DFT results

- Fr2IBr5 (C2/m): r2SCAN+rVV10 magnetization M 0.0 Bohr magnetons per atom
- Gd2NiSiI (P6_3mc): r2SCAN+rVV10 ΔE_f -1.1 eV/atom
- SrBi3 (Pm-3m): r2SCAN meta-GGA density ρ 9.20 g/cc, signed distance to the hull of all other phases (positive above) 55 meV per atom, cohesive energy of the solid 2.64 eV/atom, density of states at the Fermi level 0.44 per eV per atom
- rhombohedral double perovskite Ba2BiTaO6: an optimally tuned hybrid (PBE-based, with a spin-orbit correction) calculated energy difference ΔE_g between the smallest direct and fundamental band gaps using the optimally tuned (OT) hybrid 0.03 eV
- lutetium arsenate (I4_1/amd): r2SCANh magnetization M 0.0 Bohr magnetons per atom
- TlAgP2Se6 (P-31c): r2SCAN meta-GGA ΔE_f -0.2 eV/atom
- Li2ZrBr4Cl2 (Cc): r2SCAN meta-GGA density ρ 3.40 g/cc, signed distance to the hull of all other phases (positive above) 6 meV per atom, cohesive energy of the solid 3.69 eV/atom
- Cu2HgO4 (I4_1/a): DFT (PBE) density ρ 8.00 g/cc, cohesive energy of the solid 3.22 eV/atom
- K4CdZnS4 (I222): a fit to the RPA's screening (on r2SCAN's bands) screening parameter μ 1.21 Å⁻¹
- V6SeS11 (Pm): r2SCAN+rVV10 density ρ 3.80 g/cc, signed distance to the hull of all other phases (positive above) 27 meV per atom, cohesive energy of the solid 4.71 eV/atom
- YPaBr8 (I-4): DD-RSH-CAM with spin-orbit coupling calculated band gap 3.0 eV
- YbCl2 (Pbca): HSE06 hybrid DFT calculated minimum direct energy gap 3.53 eV, calculated band gap including spin-orbit coupling 2.91 eV